DFT results

According to r2SCAN, Li4HgP2 (R3m) has a crystal density of 4.42 g/cm^3, an energy above the convex hull of competing phases of 24 meV/atom and a cohesive energy (E_coh) of 2.54 eV per atom. According to r2SCAN, InPaO4 (No. 166) has a formation enthalpy of -2.95 eV per atom.